Computed values

RbTc4O8 (space group I4/m) was studied in r²SCAN, where its density ρ equals 6.18 g/cm^3, its decomposition energy (negative if stable) equals 3 meV/atom, its cohesive energy equals 5.39 eV per atom and its electronic density of states at the Fermi level N(E_F) equals 0.18 per eV per atom.
Fe₂Ga₂Te₅ (space group Pmn2₁) was studied in r2SCAN+rVV10, where its density ρ equals 5.78 g/cm^3, its decomposition energy (negative if stable) equals 25 meV/atom and its cohesive energy equals 3.39 eV per atom.